Q: What does r²SCAN molecular dynamics give for the O knock-on in ZnGaInO4 (layered, Ga/Zn ordered, cell edges b < a < c, bound to 1 Ga and 3 In, 182 atoms in the cell, 0 K, PKA direction some 3° off [001] (56° from the nearest bond direction), aimed 1.7 Å wide of the O atom 4.5 Å ahead) (remark: may be off, as a trajectory didn't conserve energy well)?
A: The maximum kinetic energy of any atom other than the PKA at a recoil energy of 15.7 eV is 1.1 eV.

Task: estimate the r²SCAN molecular dynamics result for the Ga knock-on in GaSb (space group F-43m) (PKA bonded to 4 Sb, 144-atom supercell, 0 K, recoil along [1 1 0.17], 28° from the direction to a bonded neighbor, impact parameter 0.5 Å relative to the Ga atom 4.3 Å ahead).
Answer: maximum kinetic energy of any atom other than the PKA at a recoil energy of 6.91 eV 2.4 eV, maximum kinetic energy of any atom other than the PKA at a recoil energy of 8.29 eV 2.9 eV, maximum kinetic energy of any atom other than the PKA at a recoil energy of 9.95 eV 3.4 eV, maximum kinetic energy of any atom other than the PKA at a recoil energy of 10.9 eV 3.7 eV and maximum kinetic energy of any atom other than the PKA at a recoil energy of 11.9 eV 4.0 eV

Q: What does r²SCAN molecular dynamics give for the Se knock-on in WSe2 (2H, struck atom bonded to 3 W, 150-atom supercell, T = 0 K, r2SCAN+rVV10 lattice, kick direction near 3° off [0001], 47° from pointing at a bonded neighbour, straight-line path 0.2 Å from the Se atom 3.3 Å in front)?
A: The maximum kinetic energy of any atom other than the PKA at a recoil energy of 6.91 eV is 1.1 eV, the maximum kinetic energy of any atom other than the PKA at a recoil energy of 11.9 eV is 1.8 eV, the maximum kinetic energy of any atom other than the PKA at a recoil energy of 20.6 eV is 3.4 eV, the maximum kinetic energy of any atom other than the PKA at a recoil energy of 24.8 eV is 5.6 eV, the maximum kinetic energy of any atom other than the PKA at a recoil energy of 29.7 eV is 9.7 eV and the maximum kinetic energy of any atom other than the PKA at a recoil energy of 35.7 eV is 15.4 eV.

Q: What does r²SCAN molecular dynamics give for the Ga knock-on in GaN (space group P63mc) (wurtzite, PKA bonded to 4 N, 192-atom supercell at 0 K, recoil along [0.78 0.11 -0.89 -1], 52° from the nearest bond direction, impact parameter 1.1 Å to the Ga atom 4.4 Å ahead)?
A: The maximum kinetic energy of any atom other than the PKA at a recoil energy of 29.7 eV is 5.4 eV.

Q: What does r²SCAN molecular dynamics give for the Al knock-on in AlN (space group P63mc) (wurtzite phase, PKA bonded to 4 N, 192 atoms, T = 0 K, launched ~3° off [000-1] and 69° off the vector to a bonded neighbor, aimed to miss the N atom 3.1 Å ahead by 0.2 Å)?
A: The maximum kinetic energy of any atom other than the PKA at a recoil energy of 97.2 eV is 49.0 eV and the maximum kinetic energy of any atom other than the PKA at a recoil energy of 106 eV is 54.5 eV.

Q: What does r²SCAN molecular dynamics give for a recoiling O atom in HfO2 (monoclinic baddeleyite structure, axes a < b < c, β = 99°, bonded to 3 Hf, 192-atom cell at 0 K, kicked about 3° off [100], 34° from pointing at a bonded neighbour, on a line that passes 1.1 Å from the O atom 2.8 Å ahead)?
A: The maximum kinetic energy of any atom other than the PKA at a recoil energy of 29.7 eV is 5.2 eV.

Task: estimate the r²SCAN molecular dynamics result for the Si knock-on in SiC (space group P63mc) (4H structure, one of the nonequivalent lattice sites, 4-fold coordinated by C, 192-atom simulation cell, T = 0 K, initial velocity along [1 -0.61 -0.39 0.7] at 33° to a nearest-neighbor direction, aimed 0.7 Å wide of the Si atom 3.0 Å ahead).
Answer: maximum kinetic energy of any atom other than the PKA at a recoil energy of 11.9 eV 2.4 eV, maximum kinetic energy of any atom other than the PKA at a recoil energy of 14.3 eV 2.9 eV, maximum kinetic energy of any atom other than the PKA at a recoil energy of 17.2 eV 3.5 eV, maximum kinetic energy of any atom other than the PKA at a recoil energy of 20.6 eV 4.1 eV, maximum kinetic energy of any atom other than the PKA at a recoil energy of 24.8 eV 4.9 eV and maximum kinetic energy of any atom other than the PKA at a recoil energy of 29.7 eV 5.6 eV

Q: What does r²SCAN molecular dynamics give for the Ga knock-on in GaP (space group F-43m) (T = 0 K, 144 atoms, CN = 4 (P), initial velocity along [-1 0.15 0.55], 46° off the PKA→bonded neighbor vector, impact parameter b = 1.1 Å to P 4.4 Å ahead)?
A: The maximum kinetic energy of any atom other than the PKA at a recoil energy of 20.6 eV is 4.1 eV, the maximum kinetic energy of any atom other than the PKA at a recoil energy of 24.8 eV is 6.2 eV, the maximum kinetic energy of any atom other than the PKA at a recoil energy of 27.1 eV is 7.5 eV and the maximum kinetic energy of any atom other than the PKA at a recoil energy of 29.7 eV is 8.9 eV.